{"compound": "NbIrSi", "space_group": "F4̄3m", "method": "TASK", "remark": "doubtful", "direction-averaged hole mass mh (harmonic mean) [m_0]": 0.635}
{"compound": "CaAl₂Se₄", "space_group": "I4̄", "method": "DFT (PBEsol)", "formation energy [eV per atom]": -1.1}